Zr5As2Te4 in No. 166 by r²SCAN+D4 -> volumetric mass density 6.86 g/cc, E_hull (compound itself excluded from the hull) 14 meV per atom, electronic DOS g(E_F) 0.28 per eV per atom
Cs2AgGaF6 in No. 225 by HSE06+D3 -> total magnetic moment per atom 0.0 μB per atom